Within r2SCAN meta-GGA, KHgScO3 (P-1) is found to have a ΔHf of -2.2 eV atom⁻¹.
SrMnO(BO3) (Pnma) was studied in r2SCAN+U+rVV10, where its ΔHf equals -2.7 eV atom⁻¹.
CuVSe3 (Pnma) was studied in r2SCAN+D4, where its ΔHf equals -0.6 eV atom⁻¹.
Within DFT (PBE), MnCo (I41/amd) is found to have a ΔHf of 0.0 eV atom⁻¹.